| Compound | Symmetry | System | Theory | Remark | Result |
|---|---|---|---|---|---|
| SnTe3(110) slab | P4/mmm, #123 | 18.9-Å-thick slab | r²SCAN+rVV10 | - | DOS within ~0.2 eV of EF 0.399 states/eV per atom |
| Ti3In2(10-11) slab | R-3m, #166 | 3.9-Å-thick slab | HISS | - | DOS within ~0.2 eV of EF 0.256 states/eV per atom; degree of spin polarisation around EF -4.97 %; maximum site-projected spin moment 1.434 μB |
| RuNi2Cu2(11-20) slab | R-3m, #166 | 8.9-Å-thick slab | optB86b-vdW | - | DOS within ~0.2 eV of EF 1.152 states/eV per atom |
| Ir2RhCo3 | P3m1, #156 | - | PBEsol | - | DOS within ~0.2 eV of EF 1.177 states/eV per atom; degree of spin polarisation around EF -27.54 %; shear modulus (VRH average) 157.9 GPa; VRH-averaged elastic modulus E 399.9 GPa; single-crystal elastic constant C11 555.7 GPa; single-crystal elastic constant C12 174.7 GPa |
| Ni3Sn2Sb | Cmcm | (110) surface, 5.9 Å film | PBEsol | - | DOS within ~0.2 eV of EF 0.621 states/eV per atom |
| Sr2Mg6Sn3(10-10) slab | P-62m, #189 | 7.5-Å-thick slab | r²SCAN+rVV10 | doubtful | DOS within ~0.2 eV of EF 0.314 states/eV per atom |
| La2CoAg(010) slab | P21/m, #11 | 4.5-Å-thick slab | r2SCAN | doubtful | DOS within ~0.2 eV of EF 0.598 states/eV per atom |
| Fe2NiAs(100) slab | I4/mmm, #139 | 7.0-Å-thick slab | PBEsol | - | DOS within ~0.2 eV of EF 0.720 states/eV per atom; maximum site-projected spin moment 2.535 μB |
| TiMnFePt(110) slab | F-43m, #216 | 6.4-Å-thick slab | PBEsol | doubtful | DOS within ~0.2 eV of EF 0.989 states/eV per atom; degree of spin polarisation around EF -10.01 %; maximum site-projected spin moment 3.687 μB |
| LaRhPF(100) slab | P4/nmm, #129 | 7.8-Å-thick slab | PBEsol | - | DOS within ~0.2 eV of EF 0.344 states/eV per atom |
| MnRuNiGa(110) slab | F-43m, #216 | 8.3-Å-thick slab | PBEsol | - | DOS within ~0.2 eV of EF 0.963 states/eV per atom; degree of spin polarisation around EF 32.35 %; maximum site-projected spin moment 3.409 μB |
| TaMo3 | P4/nmm | (001) surface, 12.7 Å film | r2SCAN | - | DOS within ~0.2 eV of EF 1.272 states/eV per atom |
| Ir8Cu(100) slab | I4/mmm, #139 | 8.1-Å-thick slab | HSE06 | - | DOS within ~0.2 eV of EF 0.848 states/eV per atom |
| Nb8In | I4/mmm | (100) surface, 19.7 Å film | r2SCAN | - | DOS within ~0.2 eV of EF 1.018 states/eV per atom |
| Sr2Ni2As2N(010) slab | C2/m, #12 | 5.9-Å-thick slab | r²SCAN+rVV10 | - | DOS within ~0.2 eV of EF 0.629 states/eV per atom |
| HfPd4Zn5(101) slab | P4/mmm, #123 | 12.1-Å-thick slab | N12 | - | DOS within ~0.2 eV of EF 0.441 states/eV per atom |